{"compound": "(111)-oriented Cu15Ge4 surface", "space_group": "I-43d, #220", "method": "DFT (r2SCAN)", "r2SCAN molecular adsorption energy of H2O [eV]": -0.58}
{"compound": "Al16Fe3Y4", "space_group": "Pm, #6", "method": "DFT (r2SCAN)", "mass density [g/cm³]": 3.87, "energy relative to the most stable decomposition products [meV/atom]": 93, "cohesive energy per atom [eV atom⁻¹]": 4.16, "total density of states (TDOS) at EF [per eV per atom]": 0.37}
{"compound": "Hf3TlN2", "space_group": "P63/mmc, #194", "method": "DFT (r2SCAN)", "mass density [g/cm³]": 14.06, "energy relative to the most stable decomposition products [meV/atom]": 72, "cohesive energy per atom [eV atom⁻¹]": 6.39, "total density of states (TDOS) at EF [per eV per atom]": 0.44}
{"compound": "VNi7S16", "space_group": "R-3, #148", "method": "DFT (r2SCAN)", "ΔHf [eV atom⁻¹]": -0.50}